Calculations on Y at the Σ5 (001) twist GB in bcc Mo (substituting for Mo 1.7 Å from the boundary plane, one solute atom per 0.99 nm²) with r²SCAN (remark: this method missed its lab check) yield a segregation energy relative to a substitutional site in bulk Mo (negative = favorable segregation) of -0.97 eV. With LAK on r²SCAN geometries, we obtain for an O atom (bonded to 3 Ga; 3.18 Å from the defect) at interstitial H (charge +1; as a hydroxyl; nearest metals Ga at 2.2 Å, Ga at 2.4 Å, Ga at 2.5 Å, In at 2.9 Å and Ga at 3.3 Å) in amorphous indium gallium oxide with an atomic In:Ga ratio of 1:2 (remark: such values missed their lab check; a learned potential made the glass) a ¹⁷O quadrupolar coupling constant C_Q of 4.63 MHz. Calculations on one Ar atom in amorphous-phase Sc2O3 (at one cell's lowest site, centred 2.08 Å from the nearest atom of the undisturbed glass, closest contact Ar to O 2.66 Å, at rest) with r²SCAN+rVV10 (remark: a learned potential made the glass; bonds of the glass change) yield a highest harmonic eigenfrequency of the guest with the glass immobilised of 210 1/cm, a rigid-host harmonic frequency ω of guest mode 2 (in descending order of frequency) of 180 1/cm and a 3rd highest harmonic frequency of the guest (host atoms fixed) of 150 1/cm. With r²SCAN molecular dynamics, we obtain for the recoil ejection of RuO from the surface of surface obtained by adding 1.3 O atoms per nm² to bare Ru(0001) (kick along the outward normal to the group RuO as a whole with ligands that it shared with its neighbours, which has 9 Ru-Ru and 2 O-Ru bonds to the surface and whose Ru lies 1.09 Å below the highest atom, 0.76 nm² cell at 0 K, one trajectory after a recoil of 10.3 eV, the departing fragment being the kicked atoms with any ligands that hung on them, less any that have broken away) a Δz(t = 14.13 fs) of the outgoing fragment of 0.56 Å, a Δz(t = 28.37 fs) of the outgoing fragment of 1.06 Å, a Δz(t = 44.06 fs) of the outgoing fragment of 1.52 Å, a Δz(t = 64.56 fs) of the outgoing fragment of 2.01 Å, a Δz(t = 88.56 fs) of the outgoing fragment of 2.52 Å and a Δz(t = 115.56 fs) of the outgoing fragment of 3.02 Å. With ωB97X-D3(BJ), we obtain for gaseous RuH(iPr-amd)(CO)2⁻ (doublet, anion of: dicarbonyl(N,N'-diisopropylacetamidinato)hydridoruthenium) a Hirshfeld charge on Ru of 0.22 e, a charge from Hirshfeld population analysis on the lone H bound to the central Ru of -0.14 e, a net Hirshfeld charge of the N,N'-di(isopropyl)acetamidinato ligand of -0.47 e, a lowest carbonyl ligand Hirshfeld charge q(CO) of -0.31 e, a highest sum of the C and O Hirshfeld charges within one carbonyl ligand of -0.29 e and an unpaired spin population on ruthenium from Hirshfeld analysis of 0.55. Calculations on an O atom (bonded to 3 Ga; 2.86 Å from the defect) at an O vacancy holding one H (charge +1; as H on metal; the missing O was bonded to 2 Ga and 1 Zn; nearest metals Ga at 1.6 Å, Zn at 2.3 Å, Ga at 2.8 Å, Ga at 2.8 Å and Ga at 3.2 Å) in amorphous Ga-Zn oxide (Ga:Zn = 5:1) with HSE06 on r²SCAN geometries (remark: such values missed their lab check; a learned potential made the glass) yield a ¹⁷O quadrupolar coupling constant C_Q of 6.30 MHz. With r²SCAN-D4/SMD//B3LYP-D4, we obtain for the reaction SiF3-OTi(OH)3 + HF2⁻ (aqueous Si–O cleavage, Ti silicate cluster model) (3 further explicit waters, etchant at 1 mol/L, associative path) (remark: this method missed its lab check; the metal has fewer neighbors than in many solids, so may react far more easily than its film; the metal may hold too few waters; forms with a further bridge, which can be much lower, were left out) a ΔG‡ at 25 °C (maximum rise in G from the reactants or any prior minimum) of 50.9 kJ mol⁻¹ and a lg(k/s⁻¹) per bond from Eyring theory at 25 °C and c(etchant) = 1 mol/L of 3.9. Calculations on an intermediate of the gas-phase ligand exchange AlH(C2H5)2 + BH3 → AlH2(C2H5) + BH2CH2CH3 (singlet, with both the old and the new bonds) with r²SCAN-D4//ωB97X-D3(BJ) (remark: not checked against measurements) yield an enthalpy relative to the separated reactants at 298 K of -161.2 kJ mol⁻¹. Calculations on AbBcBbA BcCaCcB-stacked bilayer MoSi2N4 with parallel layer orientation (under a vertical pressure of 4 GPa, sites lettered from the bottom, anions in capitals) with HSE06 on r²SCAN+rVV10 geometries (remark: not checked against measurements) yield a ⟨φ⟩_top − ⟨φ⟩_bottom (layer averages of the electrostatic potential at the atoms) of 230.7 mV. Calculations on vanadium diffusion via vacancies in TiB2 (#191) (on Ti's site, paired with a vacancy of Ti) with RPBE on r²SCAN geometries (remark: not checked against measurements; may not be converged with the cell's size) yield an E_b(solute–vacancy), with E_b > 0 for attraction of 0.24 eV. With r²SCAN+rVV10, we obtain for the reaction Zn-O + HCl → Zn-Cl + H-O of one molecule with one Zn-O bond in amorphous-phase ZnSnO3 (at one 2.1 Å bond picked as typical, with the attacked Zn bonded to 6 O, and the leaving O to 3 Zn and 1 Sn at angles of 89°, 107° and 148° to the bond, before the molecule comes) (remark: a learned potential made the glass) a Bader effective charge of the Zn being attacked of 1.35 e and a net atomic charge of the leaving O from Bader analysis of -1.26 e. Calculations on a Cl atom (in Cl5Si2; bonded to Si; one of 5 alike) of reacted Si2Cl6 (split into Cl5Si2 (on O) and Cl (on Zn)) on hydroxylated wurtzite ZnO(0001), with 5.6 bridging OH per nm² (coverage 0.92 per nm²) with PBEsol ΔSCF on r²SCAN+rVV10 geometries (remark: not checked against measurements; the slab has an unscreened polarization field; other products may be lower) yield a Cl 2p3/2 core-electron binding energy shift (ΔCEBE) relative to Cl bound to Si in an isolated Si2Cl6 molecule of -2.59 eV. With PBEsol, we obtain for a substitutional Re impurity at the C site in 4H-SiC (4H polytype, quasi-cubic (k) C site, charge +1, 2 unpaired electrons, Re relaxed off the site) (remark: from a small supercell, whose images affect the defect strongly) an interatomic distance from Re to each of its 3 nearest Si among the neighbours of Re and of its original site of 2.22 Å, a Re–Si stretching force constant for the 3 nearest Si atoms among the neighbors of Re and of its initial site of 19.6 eV/Å², a shortest Re–C distance among the neighbors of Re and of its initial site of 2.31 Å, a radial force constant for the shortest Re–C contact (counting C atoms neighbouring Re or its unrelaxed site) of 5.4 eV/Å², an interatomic distance from Re to each of its 2nd to 3rd nearest C among the neighbours of Re and of its original site of 2.36 Å and a spring constant for stretching between rhenium and each of the 2nd through 3rd closest carbon atoms adjacent to it or to its initial position of 3.4 eV/Å². With PBEsol, we obtain for Ruddlesden-Popper Sr4Ti3O10 with 2 Sr replaced by Pb per 2 formula units (lowest arrangement found, stress-free, space group P1, the ideal Ruddlesden-Popper cell's axes a ≤ b, single domain at 0 K and fixed strain) (remark: the same calculation in r2SCAN+rVV10 missed its lab check; a very soft mode makes the permittivity uncertain along one axis; functionals disagree on whether it's polar; the cell is polar, so this may be a frozen ferroelectric's response) a smallest eigenvalue of the static dielectric tensor of 83.9, a middle principal value of the diagonalised static permittivity tensor of 262 and a maximum principal static relative permittivity of 411. Calculations on the band of the O-H stretch of OH bonded to Hf and Si (one mode per cell) at the reacting site after the step O-HfCl3* + O → O-HfOCl2* + Cl (earlier: HfCl4 binds at O-H and loses Cl as HCl) on α-cristobalite SiO2(101) slab bearing 4.9 single silanols (≡Si-OH) per square nanometer of surface (1.6 nm² cell) with PBEsol (remark: such values missed their lab check in r2SCAN+rVV10; the product may have lower forms) yield a band position (harmonic approximation) of 3560 1/cm. With DD-PBE0 on r²SCAN geometries, we obtain for an additional nickel atom in the amorphous TiSi2O6 matrix (mean over cells' lowest sites) (remark: not checked against measurements; a learned potential made the glass; an electronic state is unsure) a (+1/0) charge transition level above the VBM of 5.93 eV. Calculations on an extra rhodium atom in organosilicate glass (SiCOH) with one methyl group per three Si (Fermi level at mid-gap) with DD-PBE0 on r²SCAN geometries (remark: not checked against measurements; the glass is a bond-switching model) yield an energetically favoured charge state of 1 e. With HSE06 on r²SCAN geometries, we obtain for a Zn atom (bonded to 4 O; 3.33 Å from the defect) at an O vacancy holding one H (charge -1; as H on metal; the missing O was bonded to 3 In; nearest metals In at 1.9 Å, In at 2.0 Å, In at 3.4 Å, In at 3.5 Å and Zn at 3.5 Å) in amorphous indium zinc oxide with an atomic In:Zn ratio of 5:1 (remark: such values missed their lab check; a learned potential made the glass; it may ionize in a larger cell; metals trap two of the electrons, and in HSE06 such forms are almost never as stable as charge +1) an electric quadrupole interaction constant C_Q(⁶⁷Zn) of 36.8 MHz. Calculations on the reaction NH* → H* + N* on Al/Co-terminated CoAl(110) precovered with 6.6 AlCl per nm² (0.91 nm² cell) with rev-vdW-DF2 (remark: this method missed its lab check on clean surfaces' barriers; the barrier may be too high, as the path starts above the reactants' lowest state; the layer rearranges into a higher form than its reference, and a lower one may exist) yield an activation energy (E_a) relative to the adsorbed reactant state of 1.79 eV, a reverse barrier height, E_b,rev, from products at infinite separation on the surface of 1.70 eV and a transition-state destabilisation relative to the clean surface, both energies referenced to the gas (positive = less stable) of 0.72 eV. With HSE06 ΔSCF on r²SCAN geometries, we obtain for a complex of a substitutional Li impurity at the Mg site and a substitutional Al impurity at the Mg site in MgO (charge 0, atom: O with 1 Al at 1.93 Å, 4 Mg at 2.06 to 2.22 Å and 1 Li at 2.18 Å, 1.9 Å from the defect) (remark: such values missed their lab check) an E_B(O 1s) − E_B(O 1s, perfect crystal) of 0.08 eV. Calculations on the reaction Ru(Cp)* → Ru* + (Cp)* on Al-terminated RuAl(100) precovered with 7.4 Al per nm² (1.07 nm² cell) with RPBE//rev-vdW-DF2 (remark: DFT didn't follow the whole path) yield an activation energy (E_a) relative to the adsorbed reactant state of 2.11 eV and a reverse barrier height, E_b,rev, from products at infinite separation on the surface of 0.10 eV. Calculations on dissolved Ta in Pd2Si (#189) (rich limits set by the pure elements or spontaneous vacancies, ignoring other compounds) with PBEsol on r²SCAN geometries (remark: the same calculation in r2SCAN missed its lab check) yield an equilibrium activation energy for diffusion by the Pd vacancy mechanism, relative to its most stable site (Pd-rich limit) of 4.85 eV and an activation energy for Pd-vacancy-mediated diffusion at equilibrium under Si-rich conditions, referenced to the most stable site of 2.19 eV. With HSE06 on r²SCAN geometries, we obtain for an O atom (bonded to 3 Ga; 3.11 Å from the defect) at an O vacancy (charge +2; the missing O was bonded to 4 Ga; nearest metals Ga at 2.0 Å, Ga at 2.1 Å, Ga at 2.5 Å, Ga at 2.7 Å and Ga at 3.1 Å) in Ga2O3 with an amorphous structure (remark: such values missed their lab check; a learned potential made the glass) a ¹⁷O quadrupolar coupling constant C_Q of 5.24 MHz. With B3LYP-D4/C-PCM, we obtain for the transition state in the aqueous oxidation of the Ge-Si bond of GeH3-SiH3 (a cluster model of SiGe) by H2O2 with HCl (3 further explicit waters, etchant at 1 mol/L, its parts already together, one-step oxidation; at this point: Ge-O forms, Si-O forms, Ge-Si breaks, O-O breaks and 2 H transfers) an internuclear distance of the scissile Ge–Si bond to the leaving group of 2.458 Å, a modulus of the imaginary frequency ω_i of 369 1/cm, a length of the forming Ge–O bond of 2.746 Å and a ∠(incoming group···central atom–leaving group) of 43 °.